Computed values

Within SevenNet-0 (machine-learned potential), Mn6AgZnN2 (P4/mmm) (+1% uniaxial strain along [110]) is found to have an E_strain of 0.326 meV per atom and a uniaxial tensile stress (negative in compression) of 0.877 GPa. CuPt-ordered GaAlAs2 (R3m) (+3.6% biaxial strain in the (0001) plane) was studied in SCAN, where its E_strain equals 29.37 meV per atom and its average in-plane stress (tensile positive) equals 5.427 GPa. Within PBEsol, Hf4CN3 (Cmmm) (+1.5% uniaxial strain along [010]) (remark: doubtful) is found to have an E_strain of 4.402 meV per atom. Within PBEsol, defect chalcopyrite HgAl2Se4 (I-4) (-3% biaxial strain in the (110) plane) is found to have an E_strain of 11.06 meV per atom and an average in-plane stress (tensile positive) of -2.343 GPa. AlB5N6 (P3m1) (-2% [1-100] uniaxial strain) was studied in GFN1-xTB (tight binding), where its E_strain equals 5.416 meV per atom and its uniaxial tensile stress (negative in compression) equals -12.96 GPa. Li2PNbS6 (R3) (-1% [1-100] uniaxial strain) was studied in PBE+D3(BJ), where its E_strain equals 0.410 meV per atom and its uniaxial tensile stress (negative in compression) equals -0.568 GPa. ordered Si0.5Sn0.5 (Pmma) (biaxially strained by +1.5% in the (001) plane, cell otherwise fixed) was studied in PET-MAD-S 1.6 (machine-learned potential), where its E_strain equals 4.898 meV per atom and its average in-plane stress (tensile positive) equals 1.872 GPa. GeSi2N4 (Cc) (-1.5% biaxial strain in the (001) plane) was studied in PBEsol, where its E_strain equals 7.555 meV per atom and its average in-plane stress (tensile positive) equals -7.910 GPa. ordered Sc0.5In0.5N (Pm) (+3% [100] uniaxial strain) was studied in PET-OMat-S (machine-learned potential), where its E_strain equals 8.656 meV per atom and its uniaxial tensile stress (negative in compression) equals 7.347 GPa. TaP (I41md) (-2.4% [100] uniaxial strain) was studied in rSCAN, where its E_strain equals 8.194 meV per atom and its uniaxial tensile stress (negative in compression) equals -6.903 GPa. Within PET-OMat-S (machine-learned potential), TaAs (I41md) (-1.5% biaxial strain in the (110) plane) is found to have an E_strain of 10.70 meV per atom and an average in-plane stress (tensile positive) of -6.587 GPa. Within PET-OMAD-S (machine-learned potential), ordered W0.5Mo0.5N (Pmm2) (-0.75% [100] uniaxial strain) is found to have an E_strain of 0.648 meV per atom and a uniaxial tensile stress (negative in compression) of -2.819 GPa. Within PBE, YbNi2SiGe (I4mm) (+4.5% shear strain between [100] and [001]) is found to have an E_strain of 5.133 meV per atom and a shearing stress (τ) of 2.334 GPa. Si9C (Imm2) (+2.25% [001]/[010] shear strain) was studied in SevenNet-l3i5 (machine-learned potential), where its E_strain equals 1.740 meV per atom and its shearing stress (τ) equals 1.351 GPa. Ti2Co2NiSi4 (P3m1) (ε_biax = -1.5% in the (11-20) plane) was studied in MACE-MPA-0 (machine-learned potential), where its E_strain equals 4.612 meV per atom and its average in-plane stress (tensile positive) equals -3.672 GPa. A 2D slab of TiSSe (biaxially strained in plane by +3%) was studied in LDA, where its E_strain equals 13.35 meV per atom and its mean normal membrane stress (tension positive) equals 2.291 N/m. ordered W0.5Mo0.5Se2 (P-6m2) (ε_biax = +2.4% in the (0001) plane) was studied in LDA, where its E_strain equals 15.72 meV per atom and its average in-plane stress (tensile positive) equals 5.311 GPa. Within PET-OMat-S (machine-learned potential), GeSi5N8 (R-3m) (-3% biaxial strain in the (0001) plane) is found to have an E_strain of 39.40 meV per atom and an average in-plane stress (tensile positive) of -25.88 GPa. tetragonal La4Ni3O10 (+1% [001] uniaxial strain) was studied in SevenNet-l3i5 (machine-learned potential), where its E_strain equals 0.582 meV per atom and its uniaxial tensile stress (negative in compression) equals 1.457 GPa. In5GaAs6 (Cm) (ε_biax = +1.2% in the (001) plane) was studied in MACE-MPA-0 (machine-learned potential), where its E_strain equals 2.663 meV per atom and its average in-plane stress (tensile positive) equals 1.216 GPa. Within PBE, CdSeO3 (Pnma) (+1.12% [010]/[100] shear strain) is found to have an E_strain of 0.094 meV per atom and a shearing stress (τ) of 0.190 GPa. Sr2AlNbO6 (P4/mmm) (ε_biax = -3% in the (100) plane) was studied in rSCAN, where its E_strain equals 29.60 meV per atom and its average in-plane stress (tensile positive) equals -13.49 GPa. Within SevenNet-l3i5 (machine-learned potential), Ba3SrTa2O9 (P-3m1) (ε_biax = -2% in the (11-20) plane) is found to have an E_strain of 6.828 meV per atom and an average in-plane stress (tensile positive) of -3.562 GPa. FeCo2Sn3 (Cmmm) (+1% [100] uniaxial strain) was studied in PET-OMat-S (machine-learned potential), where its E_strain equals 0.477 meV per atom and its uniaxial tensile stress (negative in compression) equals 0.847 GPa. Within PET-OMat-S (machine-learned potential), Cu2CoAl (P-3m1) (-0.75% [0001] uniaxial strain) is found to have an E_strain of 0.440 meV per atom and a uniaxial tensile stress (negative in compression) of -1.551 GPa. L10 NiFe (P4/mmm) (+1.5% uniaxial strain along [001], other dimensions held) was studied in CHGNet 0.3.0 (machine-learned potential), where its E_strain equals 1.050 meV per atom and its uniaxial tensile stress (negative in compression) equals 1.856 GPa. Within GFN1-xTB (tight binding), h-BN (+1.12% [11-20]/[1-100] shear strain) is found to have an E_strain of 1.079 meV per atom and a shearing stress (τ) of 3.380 GPa. A 2D slab of SnS2 (biaxially strained in plane by +0.75%) was studied in PBE, where its E_strain equals 1.102 meV per atom and its mean normal membrane stress (tension positive) equals 0.629 N/m. ordered In0.75Ga0.25N (Pm) (+1% [010] uniaxial strain) was studied in PBEsol, where its E_strain equals 0.722 meV per atom and its uniaxial tensile stress (negative in compression) equals 1.631 GPa. Within PBEsol, MoReS2Te2 (Imm2) (ε_biax = +1% in the (001) plane) is found to have an E_strain of 1.016 meV per atom and an average in-plane stress (tensile positive) of 0.664 GPa. Within PET-OMat-S (machine-learned potential), benitoite-type BaTiSi3O9 (ε_biax = +0.5% in the (10-10) plane) is found to have an E_strain of 0.448 meV per atom and an average in-plane stress (tensile positive) of 1.038 GPa. Si4Ge3Sn (Cm) (+0.8% uniaxial strain along [010]) was studied in GFN1-xTB (tight binding), where its E_strain equals 0.491 meV per atom and its uniaxial tensile stress (negative in compression) equals 0.781 GPa.